DFT results

[RuI2(H2O)4]+ in aqueous media, octahedral coordination, spin doublet / B3LYP-D4/C-PCM with no outer waters / O–H bond length of the H with the most positive partial charge 0.974 Å / zero-point energy correction 270.6 kJ mol⁻¹ / ligancy of Ru 6
[Fe(C6H9N3O2)(OH)(H2O)3]²⁺ complex in water, octahedral, sextet, ligand bound by 1 carboxyl O and 1 ring N, protonated at amine N and ring N; ligand, in any protonation state: L-histidinate / B3LYP-D4/C-PCM with no outer waters / O–H bond length of the H with the most positive partial charge 0.972 Å / zero-point energy correction 660.9 kJ mol⁻¹ / ligancy of Fe 6
aqueous [Pb(C3H2O4)2(H2O)]²⁻ ion, distorted seesaw, singlet, ligand bound by 3 carboxyl O; ligand, in any protonation state: malonate / B3LYP-D4/C-PCM with no outer waters / O–H bond length of the H with the most positive partial charge 0.969 Å / zero-point energy correction 342.5 kJ mol⁻¹ / ligancy of Pb 4
[TeO(C3H3O4)2(OH)3]- (solvent: water), octahedral, singlet, ligand bound by 2 carboxyl O, protonated at carboxyl O ×2; ligand, in any protonation state: malonate / B3LYP-D4/C-PCM with no outer waters / O–H bond length of the H with the most positive partial charge 0.977 Å / zero-point energy correction 468.2 kJ mol⁻¹ / ligancy of Te 6
[In(C10H13N2O8)(H2O)] in water, capped trigonal prismatic, singlet, ligand bound by 2 amine N and 4 carboxyl O, protonated at carboxyl O; ligand, in any protonation state: ethylenediaminetetraacetate / B3LYP-D4/C-PCM with no outer waters / O–H bond length of the H with the most positive partial charge 0.978 Å / zero-point energy correction 722.7 kJ mol⁻¹ / ligancy of In 7
aqueous [Cr(CH3N5)2(OH)2(H2O)2]⁺, octahedral, quartet, ligand bound by 2 ring N, protonated at ring N ×2; ligand, in any protonation state: 5-aminotetrazolate / B3LYP-D4/C-PCM with no outer waters / O–H bond length of the H with the most positive partial charge 0.972 Å / zero-point energy correction 547.1 kJ mol⁻¹ / ligancy of Cr 6
aqueous [AsO(PO4)(OH)]³⁻ ion, trigonal pyramidal, singlet, ligand bound by 1 phosphoryl O; ligand, in any protonation state: phosphate / B3LYP-D4/C-PCM with no outer waters / O–H bond length of the H with the most positive partial charge 0.998 Å / zero-point energy correction 83.2 kJ mol⁻¹ / ligancy of As 3
[VF2(OH)2(H2O)2]- (solvent: water), distorted octahedron, S = 1 / B3LYP-D4/C-PCM with no outer waters / O–H bond length of the H with the most positive partial charge 0.971 Å / zero-point energy correction 202.8 kJ mol⁻¹ / ligancy of V 6
[Mn(C2H8N2)2(H2O)2]²⁺ complex in water, octahedral, sextet, ligand bound by 4 amine N; ligand, in any protonation state: ethylenediamine / B3LYP-D4/C-PCM with no outer waters / O–H bond length of the H with the most positive partial charge 0.971 Å / zero-point energy correction 722.9 kJ mol⁻¹ / ligancy of Mn 6
aqueous [Sn(C2H7O7P2)(H2O)4]⁺, roughly square pyramidal, singlet, ligand bound by 1 phosphoryl O, protonated at alcohol O and phosphoryl O ×3; ligand, in any protonation state: 1-hydroxyethane-1,1-diphosphonate / B3LYP-D4/C-PCM with no outer waters / O–H bond length of the H with the most positive partial charge 0.974 Å / zero-point energy correction 566.4 kJ mol⁻¹ / ligancy of Sn 5
[NbO(C10H13N2O8)(H2O)] in water, distorted pentagonal bipyramidal, singlet, ligand bound by 2 amine N and 3 carboxyl O, protonated at carboxyl O; ligand, in any protonation state: ethylenediaminetetraacetate / B3LYP-D4/C-PCM with no outer waters / O–H bond length of the H with the most positive partial charge 0.973 Å / zero-point energy correction 737.7 kJ mol⁻¹ / ligancy of Nb 7
aqueous [Ru(NH3)4(H2O)2]⁴⁺, octahedral, triplet / B3LYP-D4/C-PCM with no outer waters / O–H bond length of the H with the most positive partial charge 0.977 Å / zero-point energy correction 550.1 kJ mol⁻¹ / ligancy of Ru 6
[Mg(C4H3O6)(H2O)4]- (solvent: water), octahedral, singlet, ligand bound by 1 alcohol O and 1 alcohol OH, protonated at coordinated alcohol O; ligand, in any protonation state: L-tartrate / B3LYP-D4/C-PCM with no outer waters / O–H bond length of the H with the most positive partial charge 0.970 Å / zero-point energy correction 466.2 kJ mol⁻¹ / ligancy of Mg 6
aqueous [WF4(OH)2]²⁻, octahedral, triplet / B3LYP-D4/C-PCM with no outer waters / O–H bond length of the H with the most positive partial charge 0.971 Å / zero-point energy correction 85.1 kJ mol⁻¹ / ligancy of W 6
[Ba(C4H5O6)(H2O)8]+ in aqueous media, tricapped trigonal prismatic, singlet, ligand bound by 1 carboxyl O, protonated at alcohol O ×2 and carboxyl O; ligand, in any protonation state: L-tartrate / B3LYP-D4/C-PCM with no outer waters / O–H bond length of the H with the most positive partial charge 0.971 Å / zero-point energy correction 763.4 kJ mol⁻¹ / ligancy of Ba 9
[Mn(C2H4NO2)2(H2O)2] in water, distorted octahedral, sextet, ligand bound by 2 amine N and 2 carboxyl O; ligand, in any protonation state: glycinate / B3LYP-D4/C-PCM with no outer waters / O–H bond length of the H with the most positive partial charge 0.971 Å / zero-point energy correction 488.9 kJ mol⁻¹ / ligancy of Mn 6